First-principles data

Sn4Se3S [Cm] by rev-vdW-DF2 → theoretical density 5.877 g/cm^3, average distance from each atom to its closest neighbor 2.712 angstrom, lattice parameter a 8.521 angstrom, unit cell dimension b 8.448 angstrom, length of lattice vector c 6.252 angstrom, β angle of the conventional unit cell 110.9 °
Ti₅Se₂S₂ [C2/m] by PBEsol → mean density of states in a window of roughly ±0.4 eV centred on EF 0.716 states/eV per atom, alloy formation enthalpy from the I4/m parent compounds Ti₅Se₄ and Ti₅S₄ -4.814 meV per atom
dolomite-type MnB₂SnO₆ by HISS → calculated largest gap near EF 5.418 eV, calculated HOMO-LUMO gap 5.418 eV, largest on-site spin moment 4.532 μ_B
CoPt₃Ni₂Al₆ [C2/m], Cd(Al) (next to 2 Co, 2 Ni and 4 Pt), 1 in 12 by BEEF-vdW (remark: not the ground state) → mean density of states in a window of roughly ±0.4 eV centred on EF 0.411 states/eV per atom, spin polarization around the Fermi energy -12.27 %, net magnetic moment of the simulation cell (spin only) 2.295 μ_B, largest on-site spin moment 1.030 μ_B
VIr₂Al₈ [Immm] by r²SCAN → mean density of states in a window of roughly ±0.4 eV centred on EF 0.174 states/eV per atom
Ba₃CaPd₂O₆ [C2] by vdW-DF-cx → average electron effective mass 0.76 m0
AgTaF₆ (silver hexafluorotantalate) [P4₂/mcm] by DD-r²SCANH → calculated largest gap near EF 7.631 eV, calculated HOMO-LUMO gap 7.631 eV
Ga₃Al₂NP₄ [Cm], (010) surface plane, 5.6 Å film by rMS-RPBEl → valence band maximum below the vacuum level 5.48 eV
AlSn4 [Ccce] by LDA → calculated VBM–CBM gap 0.00 eV
BiTaO₄ (bismuth tantalate) [Pnc2], Sn(Bi), 1 in 4 by HSE06 → lattice parameter a 5.445 angstrom, unit cell dimension b 5.188 angstrom, length of lattice vector c 5.734 angstrom, average distance from the impurity site to the 6 nearest atoms 2.255 angstrom, ΔV_atom/V_atom -1.804 %
In2TeS4 [I4/m], (100) surface, 7.3 Å film by HSE06 → E_vac − E_CBM 3.84 eV
GaAl4P4As [Imm2] by TPSS (remark: doubtful: it includes the strain energy of another functional's geometry) → E_form -0.58 eV/atom